Simulation summary

We ran LAK on r2SCAN geometries on an O atom (bonded to 2 Ga and 2 Zn; 3.70 Å from the defect) at interstitial H (charge -1; as a hydroxyl; nearest metals Zn at 2.4 Å, Ga at 2.4 Å, Zn at 2.6 Å, Ga at 2.9 Å and Zn at 3.2 Å) in amorphous indium gallium zinc oxide with an atomic ratio of In:Ga:Zn = 1:3:6 (remark: such values missed their lab check; a learned potential made the glass; it may ionize in a larger cell; metals trap two of the electrons, and in HSE06 such forms are almost never as stable as charge +1; the sign means little, as η is near 1) and found that its electric quadrupole coupling constant C_Q of the O-17 nucleus is -2.38 MHz.